First-principles data

r2SCAN run on Ca4 Sn1 Te5 (I4/mmm, no. 139) finished: electron effective mass m* = 0.15 m₀
PBEsol run on BeHg3S4 (I-42m) finished: electron effective mass m* = 0.07 m₀
r2SCAN run on Pb2Cd2SSe3 (R3m) finished: electron effective mass m* = 0.20 m₀
PBEsol run on Cd1 Hg1 S5 Zn3 (R3m, no. 160) finished: electron effective mass m* = 0.12 m₀
PBEsol run on Ba1 Mg1 O2 (P4/nmm, no. 129) finished: electron effective mass m* = 0.51 m₀
r2SCAN run on Hg1 Pb3 Se3 Te1 (R3m, no. 160) finished: electron effective mass m* = 0.20 m₀
r2SCAN run on Lu2 S2 Te1 (P3̄m1, no. 164) finished: electron effective mass m* = 0.40 m₀
SCAN run on S3 Se3 Ti1 Zr2 (P3m1, no. 156) (remark: doubtful) finished: electron effective mass m* = 0.88 m₀
PBEsol run on Al2 As3 Cd1 Ge1 Sb1 (Cm, no. 8) (remark: doubtful) finished: electron effective mass m* = 0.06 m₀
r2SCAN run on Cd1 Li1 Na1 O4 Ti1 (I4̄, no. 82) finished: electron effective mass m* = 0.66 m₀
PBEsol run on Mg2 Na2 Sn1 Te4 (C2/m, no. 12) finished: electron effective mass m* = 0.59 m₀
HSE12 run on Cd1 Se1 Sn4 Te4 (R3m, no. 160) finished: electron effective mass m* = 0.15 m₀
PBEsol+U run on Mg2 O7 Sr1 Zr2 (Imm2, no. 44) finished: electron effective mass m* = 0.53 m₀
mBEEF run on Ca2 Na1 O1 P1 (P4/mmm, no. 123) finished: electron effective mass m* = 0.32 m₀
r2SCAN run on Al2 As1 Sb1 (P3m1, no. 156) finished: electron effective mass m* = 0.13 m₀
PBEsol run on Ga1 N4 Sc1 Y2 (R3m, no. 160) finished: electron effective mass m* = 0.29 m₀
PBEsol run on Cl3 I1 In1 Na1 Rb2 (Pm, no. 6) finished: electron effective mass m* = 0.68 m₀
PBEsol run on Br6 Rb1 Sn1 Y1 (P312, no. 149) finished: electron effective mass m* = 1.50 m₀
r2SCAN+rVV10 run on Al1 In2 N5 Y2 (R3̄m, no. 166) finished: electron effective mass m* = 0.42 m₀
SOGGA run on HgMg4STe4 (R3m) finished: electron effective mass m* = 0.10 m₀
vdW-DF3-opt1 run on Ag2AsPN4 (I-4) finished: electron effective mass m* = 0.29 m₀
HLE16 run on AlPSeS2 (C2/m) finished: electron effective mass m* = 0.44 m₀
PBEsol run on Br6 Ge2 K1 Tl1 (R3, no. 146) finished: electron effective mass m* = 0.23 m₀
WC run on Na2YBiTe4 (P2/m) (remark: doubtful) finished: electron effective mass m* = 0.18 m₀
r2SCAN run on O3 V1 Zn1 (Cmcm, no. 63) (remark: doubtful) finished: electron effective mass m* = 1.88 m₀
PBEsol run on Ba2 O6 Pd1 Zr1 (Fm3̄m, no. 225) (remark: doubtful) finished: electron effective mass m* = 0.38 m₀
r2SCAN run on YInSiGeO7 (P1) finished: electron effective mass m* = 0.41 m₀
r2SCAN+rVV10 run on I1 Te1 Tl3 (C2/m, no. 12) finished: electron effective mass m* = 0.33 m₀
r2SCAN+D3(BJ) run on BiTlSe3 (R3m) finished: electron effective mass m* = 0.24 m₀
PBEsol run on In1 N5 Sc2 Y2 (Immm, no. 71) finished: electron effective mass m* = 0.29 m₀
PBEsol run on C1 Cs1 F1 O3 Sr1 (P6̄m2, no. 187) finished: electron effective mass m* = 0.51 m₀
r2SCAN run on Ag1 Ca1 F6 Y1 (P3, no. 143) finished: electron effective mass m* = 0.69 m₀